- cubic BiK2IO6 (Fm-3m): RPA@r2SCAN heat of formation -1.2 eV per atom